We ran PBE0-D3(BJ)//ωB97X-D3(BJ) on the gas-phase DEA reaction GaFCl + e⁻ → GaCl + F⁻ (remark: not checked against measurements) and found that its thermochemical threshold energy at 0 K is -0.17 eV.

We ran B2GP-PLYP-D3(BJ)//ωB97X-D3(BJ) on the gas-phase ion-pair formation e⁻ + AuMe(C2H4) → Au(C2H4)⁺ + CH3⁻ + e⁻ (remark: not checked against measurements) and found that its thermochemical threshold energy at 0 K is 10.11 eV.

When the gas-phase dissociative ionization e⁻ + In(CH2Ph)Cl2 → InCl2 + CH2Ph⁺ + 2 e⁻ is calculated with ωB97M-V//ωB97X-D3(BJ) (remark: not checked against measurements), the thermochemical threshold energy at 0 K is 9.34 eV.

We ran CCSD(T)//ωB97X-D3(BJ) on the gas-phase dissociative electron attachment e⁻ + SnBr → Sn⁻ + Br (remark: not checked against measurements) and found that its thermochemical threshold energy at 0 K is 2.04 eV.